With r²SCAN, we obtain for the Hf-Co-Pd compound Hf$_{2}$CoPd in C2/m, #12 a states at the Fermi level per eV per atom of its element (Hf 5d) of 0.52, a states at the Fermi level per eV per atom of its element (Co 3d) of 0.24 and a states at the Fermi level per eV per atom of its element (Pd 4d) of 0.086.
Calculations on strontium nickel fluoride (SrNiF$_{5}$) in P2$_{1}$/c, #14 with r2SCAN+U yield an energy above hull of 15 meV/atom and a density of 4.50 g/cm³.
Calculations on C15H18F2O4 in P21 with r2SCAN+rVV10 shifted to the HSE06 gap yield a refractive index at 589 nm (at 43° from c) of 1.59, a refractive index at 589 nm (along b) of 1.67 and a refractive index at 589 nm (at 20° from a) of 1.70.
Calculations on r-boron monosulfide in R-3m, #166 with r2SCAN+rVV10 yield an energy above hull of 0.0 meV/atom, a cohesive energy of 5.18 eV/atom and a density of 2.59 g/cm³.